Simulation summary

C96H54 model of a-C:H at 36 at% H, reaction C=C + NH3 → C(NH2)-CH of one molecule with one C=C bond, at one 1.35 Å bond picked for a low transition state and for a low product, with the attacked C bonded to 1 H and 2 C, and the double bond's other C to 1 H and 2 C at angles of 118° and 126° to the bond, before the molecule comes
functional: r²SCAN+rVV10
remark: the glass is a bond-switching model
Bader charge on the attacked C atom: -0.13 e
q_Bader of the double bond's other C: 0.01 e